DFT results

Task: estimate the DFT (r2SCAN) result for an O atom (bonded to 2 Ga and 1 Zn; 3.38 Å from the defect) at an O vacancy (charge +2; the missing O was bonded to 1 Ga and 3 Zn; nearest metals Zn at 2.3 Å, Zn at 2.8 Å, Zn at 3.3 Å, Zn at 3.3 Å and Zn at 3.6 Å) in amorphous gallium zinc oxide with an atomic Ga:Zn ratio of 1:2 (remark: not checked against measurements; a learned potential made the glass; includes a lasting rearrangement of the glass; without the cell's charged background, about 0.2 eV higher per unit of positive charge; with the core hole its sign may differ).
Answer: initial-state O 1s binding-energy shift (relative to its element's mean in the defect-free film) -0.08 eV and initial-state O 1s binding-energy shift (relative to the same atom without the defect) -0.07 eV

Q: What does DFT (r2SCAN) give for an O atom (bonded to 1 In and 2 Ga; 3.91 Å from the defect) at interstitial H (charge +1; as a hydroxyl; nearest metals Ga at 2.3 Å, Ga at 2.6 Å, Ga at 2.8 Å, Ga at 2.8 Å and Ga at 2.8 Å) in amorphous indium gallium oxide with an atomic In:Ga ratio of 1:5 (remark: not checked against measurements; a learned potential made the glass; without the cell's charged background, about 0.2 eV higher per unit of positive charge; with the core hole its sign may differ)?
A: The initial-state O 1s binding-energy shift (relative to its element's mean in the defect-free film) is 0.11 eV and the initial-state O 1s binding-energy shift (relative to the same atom without the defect) is 0.26 eV.